Computed values

Q: What does WC give for substitutional Si on the Se site in NaCl-type stannous selenide (sublattice concentration 1/16) (remark: doubtful)?
A: The substitution energy is 2.17 eV.

Task: estimate the PBEsol result for La substituting for Sc in ScAgZn2 (space group Fm-3m) (1 in 8).
Answer: substitution energy 0.77 eV

Q: What does PBEsol give for substitutional Cs on the Ba site in Ba1 Rh2 Zn2 (space group I4/mmm, tetragonal) (sublattice concentration 1/5)?
A: The substitution energy is 2.68 eV.

Q: What does optB86b-vdW give for substitutional Ti on the Sc site (site 1 of 2) in Al3 Ga1 N6 Sc2 (space group P4mm, tetragonal) (sublattice concentration 1/8) (remark: doubtful: it includes the strain energy of another functional's geometry)?
A: The substitution energy is 0.45 eV.

Task: estimate the BEEF-vdW result for substitutional Al on the Bi site in A15 Nb$_3$Bi (sublattice concentration 1/8) (remark: doubtful: it includes the strain energy of another functional's geometry).
Answer: substitution energy -0.89 eV

Q: What does TM give for substitutional Pt on the Nb site in δ′-niobium(III) nitride (space group P6$_3$/mmc, hexagonal) (sublattice concentration 1/18) (remark: doubtful: it includes the strain energy of another functional's geometry)?
A: The substitution energy is 5.26 eV.

Task: estimate the GAM result for Se substituting for S (next to 3 W) in a sheet of TaW2SnS8 (1 in 32).
Answer: substitution energy 0.32 eV

Q: What does SevenNet-0 (machine-learned potential) give for substitutional F on the O site (site 1 of 2) in La2 Na1 O6 Ta1 (space group R3, rhombohedral) (sublattice concentration 1/24)?
A: The substitution energy is -0.08 eV.

Q: What does r2SCAN give for substitutional P on the N site (3-fold site) in trizirconium tetranitride (space group R$\bar{3}$m, rhombohedral) (sublattice concentration 1/28)?
A: The substitution energy is 1.89 eV.

Task: estimate the r2SCAN+rVV10 result for substitutional I on the Cl site in Ag1 Cl6 K1 Os1 (space group P312, trigonal) (sublattice concentration 1/18) (remark: doubtful: it includes the strain energy of another functional's geometry).
Answer: substitution energy 0.33 eV

Q: What does r2SCAN+SOC give for substitutional Sb on the Sn site (site 2 of 2) in Nb1 Pd12 Sn3 (space group P4/mmm, tetragonal) (sublattice concentration 1/6) (remark: doubtful: it includes the strain energy of another functional's geometry)?
A: The substitution energy is 0.63 eV.

Task: estimate the PBEsol result for substitutional Re on the Ag site in chalcopyrite silver thioaluminate (sublattice concentration 1/8).
Answer: substitution energy 4.51 eV

Task: estimate the PET-OMat-S+D3(BJ) (machine-learned potential) result for substitutional Pt on the Ir site in H6 Ir1 K2 Na1 (space group Fm$\bar{3}$m, cubic) (sublattice concentration 1/4).
Answer: substitution energy 0.53 eV

Q: What does HSE06 give for substitutional Mo on the Nb site (site 1 of 4) in As3 Nb4 P3 Ta2 (space group Cm, monoclinic) (sublattice concentration 1/12)?
A: The substitution energy is 1.07 eV.

Task: estimate the r2SCAN result for substitutional Y on the Ca site in ilmenite-type calcium metastannate (sublattice concentration 1/8).
Answer: substitution energy 0.20 eV

Q: What does r2SCAN give for Mg substituting for Cu in CuAl2O4 (space group I41/amd) (1 in 4) (remark: doubtful: the cells may differ in a second way, such as a distortion that only some of them made, so their differences needn't come from the stated change)?
A: The substitution energy is -5.60 eV.

Task: estimate the PBEsol result for substitutional Ta on the Ga site in digallium pentatelluride (space group I4/m, tetragonal) (sublattice concentration 1/8).
Answer: substitution energy 2.23 eV

Task: estimate the MS-PBEl result for substitutional W on the Ti site in L12 TiPd$_3$ (sublattice concentration 1/8) (remark: doubtful: it includes the strain energy of another functional's geometry).
Answer: substitution energy 3.51 eV

Q: What does HSE06 give for substitutional Pt on the Si site in A15 trichromium silicide (sublattice concentration 1/8) (remark: doubtful: it includes the strain energy of another functional's geometry)?
A: The substitution energy is 2.00 eV.

Q: What does r2SCAN give for substitutional Cd on the Sn site (site 2 of 2) in iron distannide (space group Fmmm, orthorhombic) (sublattice concentration 1/24) (remark: doubtful: it includes the strain energy of another functional's geometry)?
A: The substitution energy is 0.19 eV.

Q: What does PBEsol give for As substituting for Te (site 10 of 10) in Ge2Bi2Te5 (space group P1) (1 in 20) (remark: doubtful)?
A: The substitution energy is 0.66 eV.

Q: What does SCAN give for Zr substituting for Te (site 1 of 3) in α-As2Te3 (space group C2/m) (1 in 18) (remark: doubtful: it includes the strain energy of another functional's geometry)?
A: The substitution energy is -0.19 eV.

Task: estimate the PET-MAD-S 1.6 (machine-learned potential) result for substitutional Cl on the N site in wurtzite indium mononitride (sublattice concentration 1/18).
Answer: substitution energy -0.36 eV

Q: What does r2SCAN give for substitutional Ge on the As site (site 3 of 4) in As6 Co1 Pd1 (space group C2/m, monoclinic) (sublattice concentration 1/24)?
A: The substitution energy is -0.13 eV.